Relaxed structures from a DFT study of interstitial Mn at the Lomer edge dislocation in Si (Fd-3m)

They can include metastable forms and reference structures, such as a clean host or a free molecule. Learned potentials proposed many of the starting structures, and made any amorphous part.

The defect in the dipole's cell (MnSi560, charge +1, net moment 4 μB), relaxed in r2SCAN:
561
Lattice="19.118 -19.3038 -1.9265 19.1181 19.3038 1.9234 0 0 15.3992" pbc="T T T"
Si 19.215 -17.239 0.003
Si 21.228 -15.858 0
Si 17.41 -15.826 0.004
Si 15.888 -11.679 0
Si 19.63 -11.728 0.004
Si 23.463 -11.731 0.003
Si 12.121 -11.562 0
Si 25.439 -10.371 0.007
Si 14.042 -10.295 0
Si 17.776 -10.318 0.001
Si 21.549 -10.338 0.003
Si 8.273 -6.475 0.001
Si 12.108 -6.473 0.001
Si 15.814 -6.311 0.001
Si 19.511 -6.194 0.001
Si 23.371 -6.169 0.003
Si 27.324 -6.03 -0.001
Si 31.278 -6.01 -0.016
Si 10.19 -5.237 0.001
Si 6.493 -5.024 0.001
Si 13.889 -5.022 0.001
Si 17.562 -4.813 0
Si 21.372 -4.805 0.001
Si 25.255 -4.74 0.005
Si 33.353 -4.722 -0.004
Si 29.294 -4.566 0.009
Si 9.003 -1.242 0.001
Si 11.383 -1.242 0.001
Si 5.423 -0.761 0.002
Si 14.964 -0.76 0.001
Si 1.563 -0.702 0.004
Si 18.829 -0.704 0.002
Si 22.693 -0.662 0.004
Si 35.938 -0.654 0.006
Si 26.629 -0.544 0.005
Si 32.01 -0.492 0.025
Si 18.864 -18.586 1.924
Si 17.59 -14.47 1.924
Si 21.4 -14.489 1.925
Si 19.539 -13.097 1.924
Si 23.398 -13.131 1.926
Si 15.825 -12.991 1.925
Si 10.191 -9.016 1.926
Si 14.042 -9.011 1.925
Si 17.773 -8.983 1.925
Si 21.543 -8.949 1.925
Si 25.44 -8.927 1.925
Si 29.31 -8.908 1.921
Si 8.261 -7.75 1.926
Si 12.119 -7.748 1.925
Si 15.884 -7.623 1.925
Si 19.615 -7.56 1.925
Si 23.458 -7.566 1.927
Si 27.366 -7.474 1.926
Si 10.191 -3.991 1.925
Si 6.585 -3.723 1.926
Si 13.799 -3.721 1.925
Si 17.376 -3.456 1.925
Si 21.197 -3.433 1.925
Si 25.141 -3.338 1.926
Si 33.478 -3.33 1.924
Si 29.306 -3.086 1.922
Si 8.504 -2.475 1.925
Si 11.879 -2.475 1.926
Si 4.994 -2.095 1.926
Si 15.391 -2.093 1.925
Si 19.182 -2.048 1.925
Si 23.036 -2.016 1.925
Si 35.587 -2.012 1.925
Si 27.037 -1.893 1.926
Si 31.582 -1.886 1.919
Si 7.945 1.902 1.926
Si 12.443 1.902 1.926
Si 3.95 2.029 1.927
Si 16.439 2.029 1.925
Si 20.294 2.061 1.926
Si 24.091 2.102 1.927
Si 34.545 2.121 1.934
Si 27.622 2.466 1.92
Si 31.004 2.478 1.926
Si 10.194 3.12 1.926
Si 6.052 3.351 1.926
Si 14.336 3.352 1.926
Si 18.279 3.445 1.926
Si 22.105 3.465 1.926
Si 25.7 3.713 1.922
Si 32.927 3.723 1.923
Si 29.308 3.985 1.922
Si 8.256 7.493 1.926
Si 12.128 7.496 1.925
Si 16.033 7.581 1.925
Si 19.877 7.567 1.925
Si 23.616 7.615 1.922
Si 27.38 7.739 1.923
Si 10.191 8.939 1.926
Si 14.053 8.948 1.925
Si 17.955 8.962 1.926
Si 21.727 8.98 1.924
Si 25.457 9.004 1.924
Si 29.308 9.008 1.924
Si 23.686 12.99 1.925
Si 16.121 13.145 1.924
Si 19.988 13.107 1.927
Si 18.129 14.501 1.926
Si 21.938 14.488 1.926
Si 19.214 -17.24 3.846
Si 21.227 -15.86 3.847
Si 17.41 -15.826 3.844
Si 15.888 -11.679 3.849
Si 19.631 -11.728 3.845
Si 23.468 -11.726 3.847
Si 12.121 -11.562 3.85
Si 25.446 -10.362 3.848
Si 14.043 -10.295 3.849
Si 17.777 -10.318 3.849
Si 21.55 -10.338 3.846
Si 12.109 -6.472 3.85
Si 15.817 -6.31 3.849
Si 19.518 -6.192 3.849
Si 23.383 -6.162 3.848
Si 27.342 -6.021 3.848
Si 31.275 -6.015 3.848
Si 13.891 -5.022 3.85
Si 17.566 -4.813 3.849
Si 21.38 -4.804 3.849
Si 25.274 -4.736 3.848
Si 33.344 -4.729 3.849
Si 29.31 -4.556 3.848
Si 9.002 -1.242 3.85
Si 14.966 -0.76 3.849
Si 18.834 -0.705 3.849
Si 22.705 -0.662 3.849
Si 35.92 -0.658 3.848
Si 26.649 -0.54 3.848
Si 31.975 -0.534 3.848
Si 12.835 0.551 3.85
Si 16.772 0.675 3.849
Si 20.642 0.716 3.849
Si 24.514 0.768 3.849
Si 34.114 0.776 3.847
Si 28.12 1.237 3.848
Si 30.503 1.241 3.849
Si 18.103 4.816 3.85
Si 21.92 4.82 3.85
Si 25.608 5.014 3.849
Si 33.016 5.024 3.848
Si 29.308 5.23 3.849
Si 23.68 6.304 3.849
Si 27.388 6.466 3.849
Si 31.228 6.467 3.848
Si 21.729 10.315 3.85
Si 25.458 10.287 3.85
Si 14.056 10.388 3.847
Si 17.958 10.353 3.85
Si 23.617 11.677 3.85
Si 12.128 11.844 3.846
Si 22.127 15.845 3.85
Si 20.322 17.256 3.85
Si 8.273 -6.474 3.85
Si 10.19 -5.237 3.85
Si 6.492 -5.024 3.85
Si 11.382 -1.242 3.85
Si 5.419 -0.762 3.851
Si 1.553 -0.704 3.85
Si 7.551 0.551 3.85
Si 3.615 0.674 3.85
Si 10.194 4.583 3.85
Si 6.175 4.75 3.85
Si 14.213 4.751 3.85
Si 8.234 6.046 3.851
Si 12.153 6.048 3.851
Si 16.103 6.179 3.851
Si 19.97 6.2 3.85
Si 16.042 11.744 3.85
Si 19.886 11.74 3.851
Si 18.307 15.872 3.851
Si 18.876 -18.581 5.771
Si 17.6 -14.46 5.759
Si 21.403 -14.488 5.769
Si 19.546 -13.09 5.767
Si 23.4 -13.131 5.769
Si 15.826 -12.991 5.774
Si 10.191 -9.015 5.775
Si 14.043 -9.011 5.773
Si 17.774 -8.983 5.773
Si 21.541 -8.951 5.771
Si 25.439 -8.928 5.772
Si 29.31 -8.909 5.776
Si 8.261 -7.749 5.775
Si 12.12 -7.747 5.774
Si 15.885 -7.623 5.773
Si 19.616 -7.56 5.772
Si 23.457 -7.567 5.769
Si 27.365 -7.475 5.77
Si 10.191 -3.991 5.775
Si 6.585 -3.723 5.775
Si 13.799 -3.721 5.774
Si 17.375 -3.457 5.773
Si 21.197 -3.433 5.772
Si 25.141 -3.338 5.77
Si 33.478 -3.33 5.773
Si 29.305 -3.086 5.775
Si 8.504 -2.475 5.774
Si 11.879 -2.475 5.775
Si 4.994 -2.095 5.775
Si 15.391 -2.093 5.774
Si 19.182 -2.048 5.773
Si 23.036 -2.016 5.772
Si 35.587 -2.012 5.771
Si 27.037 -1.893 5.771
Si 31.582 -1.886 5.778
Si 7.945 1.902 5.774
Si 12.443 1.902 5.774
Si 3.95 2.029 5.774
Si 16.439 2.029 5.774
Si 20.294 2.061 5.773
Si 24.091 2.102 5.772
Si 34.545 2.12 5.761
Si 27.622 2.466 5.777
Si 31.003 2.478 5.771
Si 10.194 3.12 5.774
Si 6.052 3.351 5.774
Si 14.336 3.352 5.774
Si 18.279 3.445 5.774
Si 22.106 3.464 5.774
Si 25.7 3.713 5.776
Si 32.927 3.722 5.773
Si 29.308 3.985 5.775
Si 8.259 7.497 5.774
Si 12.129 7.499 5.775
Si 16.032 7.583 5.775
Si 19.876 7.567 5.774
Si 23.616 7.615 5.776
Si 27.38 7.739 5.775
Si 10.194 8.945 5.775
Si 14.053 8.953 5.775
Si 17.954 8.964 5.775
Si 21.727 8.979 5.775
Si 25.457 9.004 5.775
Si 29.309 9.007 5.774
Si 23.684 12.991 5.774
Si 16.117 13.146 5.775
Si 19.984 13.109 5.774
Si 18.122 14.501 5.774
Si 21.935 14.488 5.774
Si 19.226 -17.236 7.693
Si 21.236 -15.856 7.696
Si 17.44 -15.799 7.685
Si 15.89 -11.678 7.698
Si 19.629 -11.731 7.695
Si 23.463 -11.732 7.694
Si 12.123 -11.559 7.699
Si 25.439 -10.371 7.69
Si 14.045 -10.294 7.699
Si 17.779 -10.317 7.697
Si 21.548 -10.34 7.695
Si 8.273 -6.475 7.7
Si 12.109 -6.473 7.699
Si 15.815 -6.311 7.698
Si 19.512 -6.195 7.696
Si 23.37 -6.17 7.693
Si 27.324 -6.03 7.697
Si 31.278 -6.01 7.712
Si 10.191 -5.237 7.699
Si 6.493 -5.024 7.7
Si 13.89 -5.022 7.699
Si 17.562 -4.813 7.698
Si 21.372 -4.805 7.696
Si 25.255 -4.741 7.691
Si 33.353 -4.722 7.701
Si 29.294 -4.566 7.688
Si 9.003 -1.243 7.699
Si 11.383 -1.242 7.699
Si 5.424 -0.761 7.699
Si 14.964 -0.76 7.698
Si 1.563 -0.703 7.698
Si 18.829 -0.704 7.697
Si 22.693 -0.662 7.694
Si 35.938 -0.654 7.69
Si 26.629 -0.545 7.692
Si 32.01 -0.492 7.671
Si 7.554 0.552 7.699
Si 12.834 0.551 7.699
Si 3.621 0.676 7.699
Si 16.769 0.675 7.698
Si 20.636 0.718 7.697
Si 24.503 0.769 7.696
Si 34.145 0.795 7.684
Si 28.117 1.223 7.701
Si 30.502 1.248 7.698
Si 10.195 4.582 7.699
Si 6.176 4.75 7.698
Si 14.213 4.75 7.699
Si 18.104 4.816 7.699
Si 21.921 4.82 7.698
Si 25.613 5.01 7.704
Si 33.016 5.023 7.698
Si 29.312 5.227 7.702
Si 8.235 6.047 7.698
Si 12.153 6.048 7.699
Si 16.103 6.179 7.699
Si 19.97 6.2 7.699
Si 23.684 6.302 7.702
Si 27.392 6.463 7.701
Si 31.23 6.468 7.699
Si 21.728 10.317 7.698
Si 25.458 10.29 7.699
Si 14.055 10.388 7.703
Si 17.958 10.353 7.7
Si 16.041 11.744 7.7
Si 19.885 11.741 7.698
Si 23.616 11.679 7.698
Si 12.128 11.844 7.704
Si 22.127 15.845 7.699
Si 18.306 15.872 7.699
Si 20.322 17.256 7.698
Si 18.907 -18.575 9.624
Si 17.598 -14.462 9.623
Si 21.403 -14.488 9.623
Si 19.545 -13.091 9.623
Si 23.4 -13.129 9.622
Si 15.83 -12.987 9.624
Si 10.191 -9.015 9.625
Si 14.042 -9.011 9.624
Si 17.772 -8.984 9.623
Si 21.535 -8.955 9.62
Si 25.423 -8.946 9.614
Si 29.302 -8.917 9.624
Si 8.261 -7.749 9.625
Si 12.12 -7.747 9.624
Si 15.884 -7.622 9.624
Si 19.612 -7.56 9.622
Si 23.448 -7.571 9.618
Si 27.343 -7.501 9.606
Si 10.192 -3.992 9.625
Si 6.592 -3.725 9.625
Si 13.795 -3.722 9.624
Si 17.362 -3.458 9.623
Si 21.164 -3.44 9.622
Si 25.049 -3.36 9.618
Si 33.58 -3.336 9.631
Si 29.045 -3.191 9.646
Si 8.507 -2.475 9.624
Si 11.878 -2.475 9.624
Si 5.005 -2.094 9.625
Si 15.384 -2.092 9.623
Si 19.164 -2.048 9.623
Si 22.988 -2.016 9.621
Si 35.651 -2.006 9.619
Si 26.907 -1.91 9.623
Si 7.948 1.902 9.624
Si 12.444 1.902 9.624
Si 3.956 2.03 9.623
Si 16.439 2.029 9.623
Si 20.294 2.061 9.622
Si 24.089 2.104 9.62
Si 34.587 2.159 9.585
Si 27.636 2.453 9.63
Si 31.01 2.472 9.623
Si 10.195 3.121 9.623
Si 6.056 3.352 9.623
Si 14.336 3.352 9.624
Si 18.279 3.445 9.624
Si 22.105 3.466 9.623
Si 25.709 3.704 9.63
Si 32.933 3.723 9.625
Si 29.315 3.981 9.631
Si 8.256 7.493 9.623
Si 12.128 7.495 9.624
Si 16.033 7.58 9.625
Si 19.877 7.566 9.624
Si 23.614 7.618 9.624
Si 27.38 7.742 9.623
Si 10.191 8.939 9.623
Si 14.053 8.948 9.624
Si 17.954 8.962 9.624
Si 21.726 8.982 9.624
Si 25.456 9.006 9.624
Si 29.31 9.009 9.623
Si 23.686 12.991 9.623
Si 16.121 13.145 9.626
Si 19.987 13.108 9.623
Si 18.128 14.502 9.623
Si 21.938 14.489 9.623
Si 31.848 -1.752 9.655
Si 23.464 -11.73 11.548
Si 12.124 -11.559 11.549
Si 25.441 -10.368 11.548
Si 14.045 -10.293 11.549
Si 17.779 -10.316 11.549
Si 21.548 -10.339 11.549
Si 12.107 -6.473 11.55
Si 15.81 -6.312 11.549
Si 19.5 -6.197 11.548
Si 23.344 -6.181 11.548
Si 27.231 -6.1 11.548
Si 31.258 -6.02 11.548
Si 10.189 -5.237 11.55
Si 13.886 -5.022 11.549
Si 17.555 -4.813 11.549
Si 21.355 -4.806 11.548
Si 25.212 -4.745 11.548
Si 29.177 -4.682 11.548
Si 33.353 -4.729 11.548
Mn 30.229 -2.093 11.546
Si 9.005 -1.243 11.549
Si 14.962 -0.76 11.549
Si 18.824 -0.705 11.549
Si 22.681 -0.664 11.548
Si 35.994 -0.662 11.548
Si 26.595 -0.548 11.548
Si 32.246 -0.372 11.548
Si 7.558 0.553 11.55
Si 12.833 0.552 11.549
Si 16.767 0.676 11.549
Si 20.63 0.719 11.549
Si 24.486 0.775 11.549
Si 34.303 0.891 11.547
Si 28.127 1.192 11.548
Si 30.538 1.22 11.548
Si 10.194 4.581 11.549
Si 6.175 4.749 11.549
Si 14.213 4.749 11.55
Si 18.104 4.815 11.549
Si 21.921 4.82 11.549
Si 25.611 5.015 11.548
Si 33.022 5.027 11.548
Si 29.313 5.236 11.548
Si 8.234 6.045 11.549
Si 12.153 6.047 11.549
Si 16.104 6.177 11.549
Si 19.97 6.2 11.549
Si 23.682 6.304 11.549
Si 27.39 6.468 11.549
Si 31.234 6.471 11.548
Si 21.727 10.317 11.548
Si 25.457 10.29 11.549
Si 17.958 10.351 11.549
Si 16.041 11.739 11.548
Si 19.885 11.741 11.548
Si 23.616 11.679 11.548
Si 22.144 15.843 11.548
Si 18.348 15.867 11.548
Si 20.348 17.26 11.548
Si 19.226 -17.235 11.554
Si 21.236 -15.855 11.55
Si 17.44 -15.798 11.562
Si 15.891 -11.677 11.55
Si 19.629 -11.73 11.55
Si 8.272 -6.475 11.55
Si 6.493 -5.024 11.55
Si 11.384 -1.243 11.55
Si 5.432 -0.762 11.55
Si 1.585 -0.703 11.55
Si 3.634 0.678 11.55
Si 14.056 10.382 11.551
Si 12.124 11.833 11.551
Si 29.047 -3.189 13.45
Si 31.847 -1.753 13.442
Si 18.876 -18.581 13.477
Si 17.601 -14.459 13.488
Si 21.403 -14.487 13.476
Si 19.547 -13.088 13.48
Si 23.4 -13.129 13.475
Si 15.826 -12.99 13.474
Si 10.191 -9.015 13.475
Si 14.042 -9.011 13.475
Si 17.771 -8.983 13.475
Si 21.535 -8.954 13.476
Si 25.423 -8.945 13.482
Si 29.302 -8.917 13.472
Si 8.261 -7.749 13.475
Si 12.119 -7.747 13.475
Si 15.883 -7.622 13.475
Si 19.612 -7.56 13.475
Si 23.449 -7.571 13.478
Si 27.343 -7.5 13.489
Si 10.192 -3.992 13.475
Si 6.592 -3.724 13.476
Si 13.795 -3.722 13.475
Si 17.362 -3.458 13.474
Si 21.164 -3.439 13.475
Si 25.05 -3.359 13.477
Si 33.579 -3.336 13.465
Si 8.507 -2.475 13.475
Si 11.878 -2.475 13.476
Si 5.005 -2.094 13.476
Si 15.383 -2.092 13.474
Si 19.164 -2.048 13.475
Si 22.988 -2.016 13.476
Si 35.651 -2.006 13.477
Si 26.908 -1.909 13.473
Si 7.948 1.902 13.475
Si 12.443 1.902 13.475
Si 3.956 2.03 13.477
Si 16.439 2.029 13.475
Si 20.294 2.061 13.475
Si 24.089 2.104 13.477
Si 34.587 2.159 13.509
Si 27.636 2.453 13.466
Si 31.01 2.472 13.474
Si 10.195 3.12 13.475
Si 6.056 3.352 13.475
Si 14.336 3.351 13.475
Si 18.279 3.445 13.475
Si 22.105 3.466 13.475
Si 25.709 3.705 13.467
Si 32.933 3.724 13.47
Si 29.315 3.982 13.466
Si 8.254 7.491 13.475
Si 12.128 7.494 13.475
Si 16.034 7.579 13.475
Si 19.877 7.566 13.474
Si 23.614 7.618 13.473
Si 27.38 7.742 13.474
Si 10.189 8.936 13.475
Si 14.054 8.945 13.475
Si 17.954 8.962 13.475
Si 21.726 8.982 13.473
Si 25.456 9.006 13.474
Si 29.31 9.009 13.473
Si 23.686 12.99 13.474
Si 16.12 13.136 13.475
Si 19.987 13.107 13.474
Si 18.129 14.502 13.474
Si 21.939 14.489 13.474
Si 7.553 0.552 15.4
Si 12.834 0.552 15.4
Si 3.621 0.676 15.401
Si 16.769 0.676 15.4
Si 20.636 0.718 15.401
Si 24.503 0.769 15.401
Si 34.145 0.795 15.41
Si 28.117 1.223 15.395
Si 30.503 1.248 15.398
Si 10.194 4.582 15.4
Si 6.175 4.749 15.401
Si 14.213 4.749 15.4
Si 18.104 4.815 15.4
Si 21.921 4.82 15.4
Si 25.612 5.01 15.393
Si 33.016 5.024 15.398
Si 29.312 5.228 15.394
Si 8.234 6.045 15.401
Si 12.153 6.047 15.4
Si 16.104 6.177 15.4
Si 19.97 6.2 15.4
Si 23.684 6.302 15.396
Si 27.392 6.464 15.396
Si 31.23 6.468 15.396
Si 21.727 10.317 15.399
Si 25.457 10.29 15.399
Si 14.056 10.382 15.398
Si 17.959 10.351 15.4
Si 16.041 11.739 15.401
Si 19.885 11.741 15.4
Si 23.616 11.679 15.399
Si 12.124 11.833 15.398
Si 22.144 15.843 15.4
Si 18.348 15.867 15.401
Si 20.348 17.26 15.399
